| Compound | System | Method | Remark | Result |
|---|---|---|---|---|
| interstitial oxygen in amorphous indium gallium oxide (In:Ga = 3:1) | at a site where it rests at charge 0 as a peroxide ion, with O bonded to In at 2.16 Å, In at 2.25 Å, In at 2.45 Å, and O bonded to Ga at 2.01 Å, In at 2.10 Å | r2SCAN meta-GGA | a learned potential made the glass; not checked against measurements, and a related check on crystals missed; a single hole may be bound too weakly; one site in one model; a lower form of another sort isn't counted | acceptor level (-/0) below Ec -0.09 eV; double acceptor level (2-/-) below Ec 0.86 eV; acceptor level (-/0) above Ev 1.36 eV; double acceptor level (2-/-) above Ev 0.41 eV |
| the reaction cyclo[CH2CH2CH2CHCHCH]* → chd* + H* on Ir(111) | chd: 1,3-cyclohexadiene | harmonic transition-state theory on optB88-vdW//rev-vdW-DF2 | the same calculation in rev-vdW-DF2 missed its lab check on barriers | lg(k_fwd/s⁻¹) at 200 °C 6.7; lg(k_fwd/s⁻¹) at 300 °C 7.8; lg(k_fwd/s⁻¹) at 400 °C 8.5; log10 of the backward rate constant in site⁻¹ s⁻¹ at 300 °C and unit coverages 5.4 |
| Si₃₆O₇₅H₆ model of amorphous SiO₂ with a 1:6 OH-to-Si ratio | reaction Si-OH + H2O → Si-OH + H2O of one molecule with one Si-OH bond, for cleavage of one typical Si–O bond of length 1.61 Å, Si center bound to 4 O, departing O bound to 1 H and 1 Si, Si–O–H angle 127° | r2SCAN+rVV10 | the glass is a bond-switching model | zero-point contribution to the precursor-state energy (referenced to the gas-phase molecule and pristine glass) 0.07 eV; zero-point energy correction to the transition-state energy relative to the free gas and the empty glass 0.03 eV |
| gas-phase reaction HfBr4 → HfBr3 + Br | - | a collision-limit estimate on CCSD(T)//PBE0-D3(BJ) with Lindemann falloff | not checked against measurements | decadic logarithm of the maximum rate coefficient in s⁻¹ at 300 °C in 100 Pa of N₂ -22.6 |
| bare RuAl (110) substrate | S atom (bonded to 2 H, and to 2 Ru of the surface) of intact adsorbed H2S, adsorption density 1.00 nm⁻² | r2SCAN on r2SCAN+rVV10 geometries | at best metastable, as a reacted form is lower | Bader effective charge of sulfur in the ground state -0.04 e; net Bader charge of the core-ionized sulfur atom, core-hole charge included -0.32 e; adsorbate Bader electron gain in the core-hole state (overstates charge transfer) 0.84 |
| α-cristobalite SiO2(101) with 4.9 single silanols per nm² | surface O atom (bonded to Si, and to Al of the adsorbate; 0.3 Å below the adsorbate-free surface's top heavy atom) beside the adsorbed product of the step O-AlMe2* + H → O-AlMe(CH2)* + H2 (earlier: AlMe3 monomer binds at O-H and loses Me as CH4), coverage 0.61 per nm² | r2SCAN+rVV10 | the product may have lower forms | bonded O–Si distance 1.59 angstrom; surface–adsorbate O–Al bond length 1.74 angstrom |
| gas-phase dissociation InMe(OH) → InMe + OH | - | r2SCAN-D4//ωB97X-D3(BJ) | not checked against measurements | bond dissociation energy at 0 K 2.59 eV |
| indium gallium oxide (amorphous, 1 In per 2 Ga) | O atom (bonded to 2 In and 2 Ga; 2.30 Å from the defect) at an O vacancy holding one H (charge +1; as H on metal; the missing O was bonded to 2 In and 1 Ga; nearest metals Ga at 1.9 Å, In at 2.2 Å, In at 2.4 Å, Ga at 3.0 Å and Ga at 3.4 Å) | r2SCAN meta-GGA | not checked against measurements; a learned potential made the glass; without the cell's charged background, about 0.2 eV higher per unit of positive charge; with the core hole its sign may differ | initial-state O 1s core-level binding energy shift relative to the O average in the defect-free film 0.23 eV; O 1s binding energy shift without final-state effects, relative to the same atom in the absence of the defect 0.36 eV |
| gas-phase ion-pair formation e⁻ + InCl3(NCMe) → InCl3⁻ + MeCN⁺ + e⁻ | NCMe: acetonitrile | B2GP-PLYP-D3(BJ)//ωB97X-D3(BJ) | not checked against measurements | 0 K thermochemical threshold energy 10.62 eV |
| gaseous Zn(OH) | name: hydroxozinc | ωB97X-D3(BJ) | - | harmonic normal-mode frequency no. 1 of 3 counted from the lowest 594 cm^-1; harmonic normal-mode frequency no. 2 of 3 counted from the lowest 696 cm^-1; harmonic normal-mode frequency no. 3 of 3 counted from the lowest 3891 cm^-1 |
| interstitial Re in amorphous Ti₃₇Al₂₇C₃₆ | starting positions at the largest voids, after relaxation, mean over sites | RPBE on r2SCAN geometries | the same calculation in r2SCAN missed its lab check; a learned potential made the glass; single hops understate the barrier to diffusion | lowest single-hop migration barrier 1.21 eV; solution energy at the easiest hop's saddle against bulk Re 1.31 eV |
| gas-phase dissociative electron attachment e⁻ + MoCl5(NMe3) → MoCl4(NMe3)⁻ + Cl | - | B2GP-PLYP-D3(BJ)//ωB97X-D3(BJ) | not checked against measurements | 0 K thermochemical threshold energy -0.65 eV |